crystal & symmetry & functional & result \\
\hline
Sc2IrNi3 & R-3m & SevenNet-0 (machine-learned potential) & Hill-averaged shear modulus G_H 37.25 GPa; aggregate Young's modulus Y (VRH) 102.7 GPa; single-crystal elastic constant C11 208.9 GPa; single-crystal elastic constant C12 112.6 GPa; single-crystal elastic constant C13 107.7 GPa; single-crystal elastic constant C33 191.6 GPa \\
InRb₃P₂ & Ibam, no. 72 & MACE-MPA-0 (machine-learned potential) & Hill-averaged shear modulus G_H 6.29 GPa; aggregate Young's modulus Y (VRH) 16.77 GPa; Poisson's ratio (Voigt–Reuss–Hill average) 0.334; polycrystalline longitudinal elastic wave velocity v_l 2.729 km s⁻¹; aggregate shear-wave velocity V_S 1.363 km s⁻¹; Θ_D (elastic) 138.6 K \\
Pb₃SnSeTe₃ & R3m, no. 160 & PET-OMAD-S (machine-learned potential) & Hill-averaged shear modulus G_H 20.83 GPa; aggregate Young's modulus Y (VRH) 53.41 GPa; single-crystal elastic constant C11 68.83 GPa; single-crystal elastic constant C12 19.24 GPa; single-crystal elastic constant C13 34.71 GPa; single-crystal elastic constant C33 52.34 GPa \\
HfHgN₂ & R3̄m, no. 166 & PET-OMat-S (machine-learned potential) & Hill-averaged shear modulus G_H 41.12 GPa; aggregate Young's modulus Y (VRH) 113.0 GPa; single-crystal elastic constant C11 243.7 GPa; single-crystal elastic constant C12 72.27 GPa; single-crystal elastic constant C13 80.03 GPa; single-crystal elastic constant C33 437.4 GPa \\